Computed values

## tetragonal Fe2PtPdSiGe (P4mm, No. 99)
DFT-r2SCAN results
net spin moment: 0.70 μB/atom

## rhombohedral YZr2Cu9 (R-3m, No. 166), Zr_Cu^{×} center (site 1 of 3), 36-atom cell
HSE03 results
D(E) averaged from about 0.4 eV below to about 0.4 eV above EF: 0.696 states/eV per atom

## trigonal Ca3N2 (P-3m1, No. 164), (10-11) facet, 8.9 Å film
TASK results
remark: doubtful: the result may have an error that comes from the set-up or the analysis
calculated direct gap Eg,dir: 1.797 eV
measured: bulk Ca3N2 (α, anti-bixbyite, Ia-3): band gap 1.55 eV

## Fe4Co3, slab model of the (001) surface, about 10 Å thick ({100} on the underlying cubic axes), with Mn for the outermost Fe
DFT-HSE06 results
work function Φ: 3.79 eV

## monoclinic KP2BiS6 (P2_1, No. 4), Br_S center (site 2 of 6), 1 in 24
DFT-PBEsol results
remark: doubtful: it relaxed to a cell whose proportions differ from the given one's by over 8%
net magnetic moment of the simulation cell (spin only): 1 μ_B
largest atomic spin magnetic moment: 0.186 μ_B

## monoclinic LiMnF4 (P2_1/c, No. 14), (010) facet, 11.6 Å film
DFT-PBEsol results
largest atomic spin magnetic moment: 3.333 μ_B

## trigonal Sc6PtTe2 (P31m, No. 157), N_i^{×} center, 27-atom cell, from the pure elements
optB88-vdW results
remark: doubtful: it includes the strain energy of another functional's geometry
formation energy: -2.45 eV

## orthorhombic ordered In0.125Ga0.875P0.25As0.75 (Cmm2, No. 35), V_As^{×} center (site 2 of 3), 32-atom cell, from the pure elements
DFT-PBEsol results
formation energy: 2.51 eV

## monoclinic TaV2N (C2/m, No. 12), (010) facet, 6.5 Å film
PBEsol+DMFT results
maximum PM-phase persistent d-shell moment: 0.313 μ_B
largest unscreened (instantaneous) d-shell local moment: 1.872 μ_B
quasiparticle mass enhancement: 1.276

## hexagonal LaYNi4Sn2 (P-6m2, No. 187), (11-20) facet, 6.5 Å film
DFT-r2SCAN results
D(E) averaged from about 0.2 eV below to about 0.2 eV above EF: 0.772 states/eV per atom

## ScTaS4 (P2/m), sheet, 1 layer
HSE06+D3 results
calculated direct gap Eg,dir: 0.815 eV

## hexagonal UHg2 (P6/mmm, No. 191), (11-20) facet, 7.6 Å film
DFT-HSE06 results
calculated E_gap: 0.00 eV

## paratellurite (TeO2), Cd_Te center, 1 in 16
DFT-r2SCAN results
a-axis lattice constant: 4.875 Å
c: 7.495 Å
average distance from the dopant site to its 4 nearest neighbors: 2.279 Å
relative change in volume per atom: -1.489 %

## trigonal AlTaC2 (P3m1, No. 156)
OFR2 results
D(E) averaged from about 0.4 eV below to about 0.4 eV above EF: 0.147 states/eV per atom

## monoclinic Cs2Po5 (C2/m, No. 12), (001) facet, 5.3 Å film
DFT-r2SCAN results
ionisation energy: 3.32 eV

## Na2LaSbS4 (P2/m)
HSEsol results
calculated E_gap: 1.81 eV

## LaPd4Ge2 (P42/mnm), (001) surface, 7.9 Å film
DFT-r2SCAN results
specific surface energy: 1.44 J/m²

## ZrNbNiP (P21/m), (010) surface, 7.1 Å film
DFT-PBEsol results
D(E) averaged from about 0.2 eV below to about 0.2 eV above EF: 0.997 states/eV per atom

## orthorhombic Sc2SbSe (Pnma, No. 62)
PET-OMat-S (machine-learned potential) results
bulk modulus: 70 GPa

## tetragonal Mn2Ga5 (P4/mbm, No. 127), Cr_Mn center, 1 in 12
PET-OMat-S (machine-learned potential) results
energy of substitution: 0.29 eV

## tetragonal V4Co5 (I4/mmm, No. 139)
GAM results
D(E) averaged from about 0.2 eV below to about 0.2 eV above EF: 1.220 states/eV per atom

## Na10CuAgAs4 (P2/m)
WC results
remark: doubtful: it includes the strain energy of another functional's geometry
E_mix (ref. Na5AgAs2 and Na5CuAs2, both R-3m): 1.032 meV per atom

## monoclinic CsCdInP2 (C2/m, No. 12), Si_P center (3-fold site), 1 in 12
PBEsol+D3(BJ) results
remark: doubtful: it includes the strain energy of another functional's geometry
energy of substitution: 1.72 eV

## hexagonal MoRuGe (P-6m2, No. 187), (11-20) facet, 6.3 Å film
HSEsol+SOC results
D(E) averaged from about 0.2 eV below to about 0.2 eV above EF: 0.513 states/eV per atom

## LaScNiS3 (P21/m), P substituting for S (4-fold site), 1 in 12
DFT-PBEsol results
remark: doubtful
net magnetic moment of the simulation cell (spin only): 0.439 μ_B
largest atomic spin magnetic moment: 0.102 μ_B

## monoclinic Eu2CN2Cl2 (C2/m, No. 12)
PBEsol+SOC results
net spin moment: 1.99 μB/atom

## tetragonal CrPd14Ag (P4/mmm, No. 123)
DFT-PBEsol results
D(E) averaged from about 0.4 eV below to about 0.4 eV above EF: 1.369 states/eV per atom
spin polarization near the Fermi level: 19.68 %
largest atomic spin magnetic moment: 2.771 μ_B

## V7Ru5 (Cmmm), (010) surface, 18.9 Å film
HISS results
calculated E_gap: 0.00 eV

## rhombohedral CoCu5Al (R3m, No. 160)
DFT-PBEsol results
frequency of the lowest Γ-point optical mode (negative values denote imaginary frequencies): 57.42 cm⁻¹

## trigonal Zr2NbMo3N6 (P312, No. 149), Hf_Zr center (site 1 of 2), 1 in 6
DFT-PBEsol results
remark: doubtful: two programs disagree under PBEsol
energy of substitution: -0.13 eV

## Rh5Zn4Si (P4/mmm), (110) surface, 8.3 Å film
EV93 results
D(E) averaged from about 0.2 eV below to about 0.2 eV above EF: 0.563 states/eV per atom

## cubic KBaHgSb (F-43m, No. 216), (110) facet, 14.4 Å film
TM results
CBM depth below vacuum: 2.36 eV